Simulation summary

Compound; Space group; Method; Result
KBe2GaF8; C2/m; r²SCAN; average volume per atom 13.2 Å^3/atom
orthorhombic Sr3Ca4Sn4; #71; r²SCAN; energy spacing of the two uppermost valence bands 0.11 eV
orthorhombic BaNiHfS3; #63; r²SCAN; "plasma frequency 0.43 eV; √⟨v_F²⟩ 1.39 ×10⁵ m/s; figure of merit ρ0λ 399 ×10⁻¹⁶ Ω m²; smallest principal plasma frequency 0.14 eV; maximum plasma frequency 0.59 eV; ρλ product along the best axis 230 ×10⁻¹⁶ Ω m²"
rhombohedral CaMn(BO3)2; #148; r²SCAN+U; ΔEf -2.65 eV/atom
rhombohedral Nb2Ni3Pt3; #155; r²SCAN; "DOS at EF with SOC 0.66 per eV per atom; SOC-corrected cohesive energy 5.69 eV/atom"
monoclinic Ni4IrPt3; #12; r²SCAN; "Ni 3d contribution to N(EF) in states per eV per Ni atom 1.20; Ir 5d contribution to N(EF) in states per eV per Ir atom 0.83; Pt 5d contribution to N(EF) in states per eV per Pt atom 0.49"
tetragonal Ca4YIn5; #123; r²SCAN; "CIELAB lightness L* 82; CIELAB a* (+ red, − green) -1; CIELAB b* (+ yellow, − blue) 2; C* 2"
trigonal Ni2IrSb6; #162; r²SCAN; "magnitude of the Sb quadrupole coupling constant 266 MHz; maximum antimony nuclear quadrupole resonance (NQR) frequency 78.4 MHz"
orthorhombic Ca3Pt2Au; #65; r²SCAN; "unscreened plasma energy of the conduction electrons 5.13 eV; lowest of the three principal unscreened plasma energies 4.92 eV; first (lowest) plasmon energy 10.99 eV; plasmonic FOM (−Re ε/Im ε) at 633 nm 0.99; opaque-surface solar absorptance α_sol 35 %; visible light transmittance of a 10 nm film 33 %"
orthorhombic LaTe2S; #63; r²SCAN+rVV10; "spectral width of the hyperbolic regime 2.14 eV; average imaginary part of the interband relative permittivity (800–2500 nm) 9.5"
monoclinic MnTeSe4; #10; r²SCAN+rVV10; "shortest Mn–Se bond length 2.53 angstrom; shortest Te–Se bond length 2.77 angstrom"
monoclinic Li4TiIrO6; #5; HSE06; calculated direct gap Eg^dir 1.62 eV
monoclinic Sr2LaSe3; #12; r²SCAN+rVV10; "La 5d PDOS per atom integrated over occupied states 2.1; La 4f PDOS per atom integrated over occupied states 0.2; EF-referenced center of mass of the occupied La 4f partial DOS -3.14 eV; Se 4p PDOS per atom integrated over occupied states 5.0; EF-referenced center of mass of the occupied Se 4p partial DOS -4.23 eV"
C8H9N3O; P-1; r²SCAN+rVV10; "formation energy relative to the convex hull 243 meV per atom; atomisation energy per atom 4.85 eV/atom; mass per unit volume 1.44 g/cm³"
Sb2O(SO4)(TeO3); P-1; r²SCAN; "average QTAIM atomic volume of Sb 20.5 Å^3; average QTAIM atomic volume of Te 16.8 Å^3; average QTAIM atomic volume of S 3.6 Å^3; average QTAIM atomic volume of O 15.2 Å^3"
Mg3Au2Ga; P4/mmm; r²SCAN; "average QTAIM atomic volume of Mg 5.9 Å^3; average QTAIM atomic volume of Au 30.3 Å^3; average QTAIM atomic volume of Ga 28.9 Å^3"
orthorhombic NaSb3O4Cl2; #38; r²SCAN; "electron effective mass me* along the b direction 0.43 mₑ; a-axis electron effective mass 0.50 mₑ; effective electron mass in the c direction 1.9 mₑ"
monoclinic InVSe3; #11; r²SCAN; "shortest V–Se bond length 2.39 angstrom; shortest In–Se bond length 2.53 angstrom"
trigonal BiMgAtO6; #149; r²SCAN; "O 2p PDOS per atom integrated over occupied states 5.0; band center ε_2p − E_VBM of occupied O states -2.75 eV"
monoclinic Ag2CoTi2S6; #12; r²SCAN; "Ag-site Vzz -19.7 ×10²¹ V/m²; EFG asymmetry parameter η at the Ag site 0.09; Co-site Vzz 2.35 ×10²¹ V/m²; EFG asymmetry parameter η at the Co site 0.52; magnitude of the Co quadrupole coupling constant 23.9 MHz; maximum cobalt nuclear quadrupole resonance (NQR) frequency 4.97 MHz"
trigonal EuMn2Sb2; #164; r²SCAN+rVV10; "single-crystal elastic constant C11 88.0 GPa; single-crystal elastic constant C12 29.3 GPa; single-crystal elastic constant C13 27.8 GPa; single-crystal elastic constant C33 78.4 GPa; single-crystal elastic constant C44 31.2 GPa; single-crystal elastic constant C14 10.6 GPa"
TmOs2; P63/mmc; r²SCAN; "unscreened plasma energy of the conduction electrons 4.07 eV; lowest of the three principal unscreened plasma energies 3.49 eV; first (lowest) plasmon energy 16.10 eV; plasmonic FOM (−Re ε/Im ε) at 633 nm 0.06; opaque-surface solar absorptance α_sol 37 %; visible light transmittance of a 10 nm film 15 %"
monoclinic C4H2N4S4; #15; HSE06; calculated energy gap 4.33 eV
orthorhombic Y3IrPtAl2Sn2; #38; r²SCAN; "imaginary dielectric function ε2 (interband only) at 0.5 eV 26; imaginary dielectric function ε2 (interband only) at 0.75 eV 25; imaginary dielectric function ε2 (interband only) at 1 eV 26; imaginary dielectric function ε2 (interband only) at 1.25 eV 23; imaginary dielectric function ε2 (interband only) at 1.5 eV 17; imaginary dielectric function ε2 (interband only) at 2 eV 17"